Calculated properties

Compound & Symmetry & Case & Theory & E$_{surf}$ [J/m2] \\
\hline
Th$_{2}$Tl & I4/mcm, no. 140 & (321) surface & r2SCAN & 1.17 \\
defect chalcopyrite zinc indium selenide & - & (101) surface & r²SCAN+rVV10 & 0.68 \\
PdAu$_{3}$ & I4/mmm, no. 139 & (112) surface & r²SCAN+rVV10 & 1.39 \\
Hg2Zn2TeS3 & C2 & (30-1) surface & r²SCAN+rVV10 & 0.43 \\
W$_{3}$Mo$_{4}$ & I4/mmm, no. 139 & (112) surface & r2SCAN & 3.44 \\
ordered Zr$_{0.75}$Ti$_{0.25}$O$_{2}$ & I$\bar{4}$2m, no. 121 & (100) surface & r2SCAN & 1.51 \\
B-Nb2O5 & C2/c & (001) surface & r2SCAN & 0.86 \\
Zr2Be2Tl & P4/mbm & (210) surface & r2SCAN & 1.98 \\
Co2O3 & Pbcn & (111) surface, no spin & r2SCAN & 2.44 \\
ScV$_{2}$Al$_{4}$ & I4/mmm, no. 139 & (321) surface & PBEsol & 2.01 \\
BaCdBi$_{2}$ & I4/mmm, no. 139 & (103) surface & r²SCAN+rVV10 & 0.58 \\
BaLaMgRuO$_{6}$ & Cm, no. 8 & (211) surface & r2SCAN & 1.33 \\